r²SCAN+rVV10//PBE0-D3(BJ) predicts that the gas-phase reaction CH3CH2I → C2H5 + I has a reaction enthalpy at 298 K of 214.0 kJ/mol.
transition-state theory on r²SCAN+rVV10 predicts that the reaction WF6 → WF6* (between the inhibitors) at a full inhibitor layer of butanethiol (bound by BuSH → C4H9S* + ½ H2; 5.6 per nm²), less one molecule per cell, on clean TiN(100) surface (lateral cell area 1.78 nm², under 10 Pa of gas) (remark: not checked against measurements; from a constrained structure, not a true saddle; the inhibitors move aside, over an unknown barrier; the product can fall back, so it assumes a further step that takes 1 s; the reference layer relaxed to a lower form; the top may be a constrained point on the way into the layer; with estimated vibrations) has a log10 of the net rate per site in s⁻¹, ignoring competing reactions (250 °C) of 3.4, a log10 of the net rate per site in s⁻¹, ignoring competing reactions (400 °C) of 0.4 and a log10 of the net rate per site in s⁻¹, ignoring competing reactions (550 °C) of -2.2.
B2GP-PLYP-D3(BJ)//ωB97X-D3(BJ) predicts that the gas-phase dissociative ionization e⁻ + ZrCl3 → ZrCl2 + Cl⁺ + 2 e⁻ (remark: not checked against measurements) has a thermochemical threshold energy at 0 K of 18.17 eV.
RPBE on r²SCAN geometries gives Co in solid solution in TiB2 [P6/mmm, no. 191] (Δμi ≤ 0 and vacancy E_f ≥ 0 as the only bounds on the rich limits, no limits from other compounds) (remark: the same calculation in r2SCAN missed its lab check; may not be converged with the cell's size; this route is in doubt) an equilibrium activation energy of diffusion by Ti vacancies, from its most stable site (Ti-rich) of 11.57 eV and an equilibrium activation energy of diffusion by Ti vacancies, from its most stable site (B-rich) of 6.46 eV.
r²SCAN+rVV10 predicts that polar orthorhombic (Pca21) ZrO2 with Ce on 6.25% of the cation sites ((001) film at -3% biaxial strain, one quasi-random Zr30Ce2O64 cell, uniform polarization reversal through the tetragonal structure) has a mean travel of the anions relative to the cations of 0.604 Å and an effective charge of an anion over its travel of -2.07 e.
r²SCAN+rVV10//rev-vdW-DF2 predicts that the CHCHCHCHC + O → CCHCHCHC + OH reaction with all species adsorbed on Ru(10-15) (remark: the same calculation in rev-vdW-DF2 missed its lab check) has an activation barrier from the separately adsorbed reactants of 1.53 eV.
r²SCAN ΔSCF gives an O atom (neighbours Zn at 1.83 Å (which has 3 O), Zn at 1.90 Å (4 O), Zn at 1.94 Å (4 O); 2.76 Å from the defect) at an O vacancy holding one H (charge +1; as H on metal; the missing O was bonded to 1 Ga and 2 Zn; nearest metals Ga at 1.9 Å, Zn at 2.0 Å, Zn at 2.6 Å, Zn at 2.8 Å and Zn at 2.9 Å) in amorphous ternary oxide containing gallium and zinc in a mole ratio of 1 to 5 (remark: not checked against measurements; a learned potential made the glass; includes a lasting rearrangement of the glass; without the cell's charged background, about 0.2 eV higher per unit of positive charge) a core-level O 1s binding-energy shift (relative to its element's mean in the defect-free film) of -0.43 eV.
PBEsol on r²SCAN geometries gives Pd on Cu's site at the intrinsic stacking fault on (111) in Cu [Fm-3m] (remark: not checked against measurements) a segregation energy (on the site nearest the fault plane, negative if bound) of 0.006 eV and a segregation energy (on the lowest site near the fault, negative if bound) of -0.004 eV.
optB88-vdW//rev-vdW-DF2 predicts that CH3NC(CH3)NCH adsorbed on Al/Rh-terminated RhAl(110) (remark: the same calculation in rev-vdW-DF2 missed its lab check) has a formation energy (against CH4(g), NH3(g) and H2(g)) of 4.09 eV.
r²SCAN+rVV10 predicts that MeSH adsorbed on amorphous SiO2 with 4.1 OH per nm² (not dissociated, surface concentration 0.69E14 cm-2) (remark: one small patch, and a learned potential made the glass; the surface is metastable, as it has a lower form) has a deformation energy of the surface of 0.11 eV, a deformation energy of the adsorbate of 0.00 eV, an interaction energy of the deformed adsorbate and surface of -0.76 eV, a nonlocal dispersion term of the adsorption energy of -0.22 eV, a zero-point energy change on adsorption of 0.04 eV and a highest harmonic wavenumber of the adsorbate of 3158 cm-1.
RPBE//rev-vdW-DF2 predicts that the reaction COH* → OH* + C* on Rh(111) precovered with 6.0 O per nm² (1.01 nm² cell) has an activation barrier from the adsorbed reactant of 2.11 eV, a reverse activation barrier from the separately adsorbed products of 0.81 eV and an energy of the transition state less that on the clean surface, both relative to the gas of 0.54 eV.
one-shot HSE06 on r²SCAN+rVV10 orbitals and geometries gives a free-standing (101) slab of polar orthorhombic (Pca21) Hf0.5Zr0.5O2 with 8 cation layers (c-axis polarization, Hf and Zr occupying alternate planes, 1×2 lateral cell, adsorbed OH⁻ on the positive face and H⁺ on the negative face, each at a coverage of 3 per 74 Å²) (remark: this method missed its lab check; sensitive to the arrangement of H; the k-mesh can miss a band edge) an ionisation energy (from the bulk band edge, polarization's positive face) of 7.19 eV and an ionisation energy (from the bulk band edge, polarization's negative face) of 6.18 eV.